Calculations on ordered Mg0.6Hg0.4Se (#160) with HLE17 yield a harmonic mean of the directional hole effective masses of 0.355 m0.
With DFT-r2SCAN, we obtain for MgLi2SnSe3Te (#8) (remark: doubtful: two programs disagree under PBEsol) a harmonic mean of the directional hole effective masses of 0.993 m0.
Calculations on KNaGe2H6 (#6) with DFT-r2SCAN yield a harmonic mean of the directional hole effective masses of 1.017 m0 and a highest zone-center phonon frequency of the computed cell of 1828 cm-1.
With DFT-PBEsol, we obtain for ScGaAlN3 (Imm2) a harmonic mean of the directional hole effective masses of 0.504 m0, a G_VRH of 138.6 GPa, a Young's modulus (Voigt–Reuss–Hill average) of 345.7 GPa, a VRH Poisson's ratio of 0.247 and a speed of sound (longitudinal, polycrystalline) of 8.873 km/s.
Calculations on Ga2Al2Te3Se3 (#8) with vdW-DF3-opt2 yield a harmonic mean of the directional hole effective masses of 0.331 m0.
With DFT-r2SCAN, we obtain for Ca2CdTeO6 (R3) (remark: doubtful) a harmonic mean of the directional hole effective masses of 2.645 m0.
Calculations on KNa2As (#225) with DFT-PBEsol yield a harmonic mean of the directional hole effective masses of 0.184 m0, a G_VRH of 14.53 GPa, a Young's modulus (Voigt–Reuss–Hill average) of 36.00 GPa, a C11 of 37.81 GPa and a C12 of 15.55 GPa.
Calculations on RbKSe5 (#8) with DFT-r2SCAN yield a harmonic mean of the directional hole effective masses of 0.504 m0, a G_VRH of 10.10 GPa, a Young's modulus (Voigt–Reuss–Hill average) of 25.66 GPa, a VRH Poisson's ratio of 0.270 and a speed of sound (longitudinal, polycrystalline) of 2.816 km/s.
With DFT-r2SCAN, we obtain for MgPb2SSe2 (#164) a harmonic mean of the directional hole effective masses of 0.210 m0.
Calculations on Rb2CaThO4 (#10) with r2SCAN+rVV10 yield a harmonic mean of the directional hole effective masses of 1.401 m0.
With DFT-PBEsol, we obtain for BeAg2SiS4 (#121) (remark: doubtful) a harmonic mean of the directional hole effective masses of 0.474 m0.
With DFT-r2SCAN, we obtain for Li2CdGeSe4 (#121) a harmonic mean of the directional hole effective masses of 0.735 m0.
With DFT-r2SCAN, we obtain for HgSc2Se4 (#111) a harmonic mean of the directional hole effective masses of 1.375 m0.
With AM05, we obtain for K2Sb2STe2Se (#1) a harmonic mean of the directional hole effective masses of 0.651 m0.
With EV93, we obtain for Y2Se3 (C2/m) a harmonic mean of the directional hole effective masses of 0.580 m0.
With DFT-r2SCAN, we obtain for CdScAsS (R3m) a harmonic mean of the directional hole effective masses of 1.628 m0.